compound; system; method; substitution energy E_sub [eV]
Si-III; Cd_Si, 1/64 substitution; PBEsol; 1.05